First-principles data

B2GP-PLYP-D3(BJ)//ωB97X-D3(BJ) run on electron-induced cleavage of a free Co(SiH₃)(CO)₄ molecule into neutral Co(SiH₃)(CO)₃, the CO⁺ fragment ion and 2 outgoing electrons (remark: not checked against measurements) finished: minimum energy thermochemically required for the reaction at 0 K = 16.07 eV
PBE0-D3(BJ)//ωB97X-D3(BJ) run on the gas-phase dissociative electron attachment e⁻ + GeMe3(dmae) → GeMe3 + dmae⁻, dmae: 2-dimethylaminoethoxo (remark: not checked against measurements) finished: minimum energy thermochemically required for the reaction at 0 K = 2.16 eV
r2SCAN-D4//ωB97X-D3(BJ) run on process e⁻ + Rh(N₂) → Rh⁻ + N₂ (DEA, gas phase) (remark: not checked against measurements; an atom's spin-orbit lowering may be too small) finished: minimum energy thermochemically required for the reaction at 0 K = 0.02 eV
B2GP-PLYP-D3(BJ)//ωB97X-D3(BJ) run on gas-phase ion-pair formation e⁻ + GeMe2Cl2 → GeMeCl2⁻ + CH3⁺ + e⁻ (remark: not checked against measurements) finished: minimum energy thermochemically required for the reaction at 0 K = 10.29 eV
r2SCAN-D4//ωB97X-D3(BJ) run on Ca⁺ + OH + 2e⁻ product channel in the electron ionization of gas-phase Ca(OH) (remark: not checked against measurements) finished: minimum energy thermochemically required for the reaction at 0 K = 10.20 eV
B2GP-PLYP-D3(BJ)//ωB97X-D3(BJ) run on gas-phase dissociative electron attachment e⁻ + Ru(allyl)(CO) → Ru(CO) + allyl⁻ (remark: not checked against measurements) finished: minimum energy thermochemically required for the reaction at 0 K = 2.55 eV
r2SCAN-D4//ωB97X-D3(BJ) run on dissociative electron capture by gaseous IrFCl₃ to give IrFCl₂⁻ and atomic chlorine (remark: not checked against measurements) finished: minimum energy thermochemically required for the reaction at 0 K = -0.15 eV
B2GP-PLYP-D3(BJ)//ωB97X-D3(BJ) run on gas-phase electron-impact dissociative ionization SbOF + e⁻ → F⁺ + SbO + 2e⁻ (remark: not checked against measurements) finished: minimum energy thermochemically required for the reaction at 0 K = 21.98 eV
ωB97M-V//ωB97X-D3(BJ) run on the gas-phase dissociative ionization e⁻ + TaCl3(OtBu) → TaCl2(OtBu)⁺ + Cl + 2 e⁻ (remark: not checked against measurements) finished: minimum energy thermochemically required for the reaction at 0 K = 10.98 eV
B2GP-PLYP-D3(BJ)//ωB97X-D3(BJ) run on electron-induced dipolar dissociation of gaseous TiClBr₃ into Br⁻ and TiClBr₂⁺ (remark: not checked against measurements) finished: minimum energy thermochemically required for the reaction at 0 K = 8.71 eV
PBE0-D3(BJ)//ωB97X-D3(BJ) run on gas-phase dissociative electron attachment e⁻ + BH2(iPr) → BH(iPr) + H⁻ (remark: not checked against measurements) finished: minimum energy thermochemically required for the reaction at 0 K = 3.68 eV
B2GP-PLYP-D3(BJ)//ωB97X-D3(BJ) run on the gas-phase dissociative electron attachment e⁻ + SiMe2(tBu) → SiMe2⁻ + tBu (remark: not checked against measurements) finished: minimum energy thermochemically required for the reaction at 0 K = 1.90 eV
r2SCAN-D4//ωB97X-D3(BJ) run on gas-phase electron-impact dissociative ionization SiF₃Cl + e⁻ → F⁺ + SiF₂Cl + 2e⁻ (remark: not checked against measurements) finished: minimum energy thermochemically required for the reaction at 0 K = 24.25 eV
B2GP-PLYP-D3(BJ)//ωB97X-D3(BJ) run on the gas-phase dissociative ionization e⁻ + PHMe2 → PMe2 + H⁺ + 2 e⁻ (remark: not checked against measurements) finished: minimum energy thermochemically required for the reaction at 0 K = 16.86 eV
ωB97M-V//ωB97X-D3(BJ) run on the gas-phase dissociative electron attachment e⁻ + FeF2(CO)4 → FeF2(CO)3⁻ + CO (remark: not checked against measurements; a ground state's spin is unsure) finished: minimum energy thermochemically required for the reaction at 0 K = -1.71 eV
CCSD(T)//ωB97X-D3(BJ) run on gas-phase dissociative ionization e⁻ + TiCpMe2 → TiCpMe + CH3⁺ + 2 e⁻ (remark: not checked against measurements) finished: minimum energy thermochemically required for the reaction at 0 K = 12.40 eV
r2SCAN-D4//ωB97X-D3(BJ) run on gas-phase ion-pair formation e⁻ + GaF3(py) → GaF3⁻ + pyridine⁺ + e⁻, py: pyridine (remark: not checked against measurements) finished: minimum energy thermochemically required for the reaction at 0 K = 8.65 eV
ωB97M-V//ωB97X-D3(BJ) run on gas-phase dissociative ionization e⁻ + HfH(vinyl)3 → Hf(vinyl)3⁺ + H + 2 e⁻ (remark: not checked against measurements) finished: minimum energy thermochemically required for the reaction at 0 K = 8.97 eV
ωB97M-V//ωB97X-D3(BJ) run on electron-induced dipolar dissociation of gaseous AsHF into F⁻ and AsH⁺ (remark: not checked against measurements) finished: minimum energy thermochemically required for the reaction at 0 K = 10.34 eV
PBE0-D3(BJ)//ωB97X-D3(BJ) run on dissociative electron attachment to gas-phase CH₂ClCH₂Cl yielding H⁻ and CH₂ClCHCl, parent molecule: 1,2-dichloroethane (remark: not checked against measurements) finished: minimum energy thermochemically required for the reaction at 0 K = 3.35 eV
B2GP-PLYP-D3(BJ)//ωB97X-D3(BJ) run on electron-induced cleavage of a free TiF₄(CO) molecule into neutral TiF₄, the CO⁺ fragment ion and 2 outgoing electrons (remark: not checked against measurements) finished: minimum energy thermochemically required for the reaction at 0 K = 14.18 eV
PBE0-D3(BJ)//ωB97X-D3(BJ) run on the gas-phase dissociative ionization e⁻ + SiH(OSiH3) → Si(OSiH3)⁺ + H + 2 e⁻ (remark: not checked against measurements) finished: minimum energy thermochemically required for the reaction at 0 K = 9.35 eV
B2GP-PLYP-D3(BJ)//ωB97X-D3(BJ) run on electron-induced dipolar dissociation of gaseous LaCl₂Br into Br⁻ and LaCl₂⁺ (remark: not checked against measurements) finished: minimum energy thermochemically required for the reaction at 0 K = 7.38 eV
PBE0-D3(BJ)//ωB97X-D3(BJ) run on gas-phase dissociative ionization e⁻ + SnMeBr3 → SnBr3⁺ + CH3 + 2 e⁻ (remark: not checked against measurements) finished: minimum energy thermochemically required for the reaction at 0 K = 10.93 eV
ωB97M-V//ωB97X-D3(BJ) run on dissociative electron capture by gaseous V(O)H to give VH⁻ and atomic oxygen (remark: not checked against measurements; unsure, as CCSD(T) disagrees) finished: minimum energy thermochemically required for the reaction at 0 K = 5.60 eV
r2SCAN-D4//ωB97X-D3(BJ) run on the gas-phase dissociative electron attachment e⁻ + EtSH → CH2CH2SH + H⁻, parent molecule: ethanethiol (remark: not checked against measurements) finished: minimum energy thermochemically required for the reaction at 0 K = 3.35 eV
PBE0-D3(BJ)//ωB97X-D3(BJ) run on gas-phase dissociative electron attachment e⁻ + Pd(allyl)(OH) → Pd(allyl)⁻ (rearranged) + OH (remark: not checked against measurements) finished: minimum energy thermochemically required for the reaction at 0 K = 2.39 eV
B2GP-PLYP-D3(BJ)//ωB97X-D3(BJ) run on gas-phase dissociative ionization e⁻ + TiCp(NH2)2 → TiCp(NH2)⁺ + NH2 + 2 e⁻ (remark: not checked against measurements) finished: minimum energy thermochemically required for the reaction at 0 K = 9.88 eV
r2SCAN-D4//ωB97X-D3(BJ) run on electron-induced dipolar dissociation of gaseous CoF(NH₂) into F⁻ and Co(NH₂)⁺ (remark: not checked against measurements; an electronic state is unsure) finished: minimum energy thermochemically required for the reaction at 0 K = 9.48 eV
ωB97M-V//ωB97X-D3(BJ) run on electron-induced cleavage of a free SiCl₃(NCO) molecule into neutral SiCl₃, the NCO⁺ fragment ion and 2 outgoing electrons (remark: not checked against measurements) finished: minimum energy thermochemically required for the reaction at 0 K = 16.78 eV
PBE0-D3(BJ)//ωB97X-D3(BJ) run on gas-phase dissociative electron attachment e⁻ + AlMe3(PMe3) → AlMe2(PMe3) + CH3⁻ (remark: not checked against measurements) finished: minimum energy thermochemically required for the reaction at 0 K = 3.47 eV
r2SCAN-D4//ωB97X-D3(BJ) run on gas-phase dissociative ionization e⁻ + Ge(OH)(OiPr) → Ge(OiPr) + OH⁺ + 2 e⁻ (remark: not checked against measurements) finished: minimum energy thermochemically required for the reaction at 0 K = 17.43 eV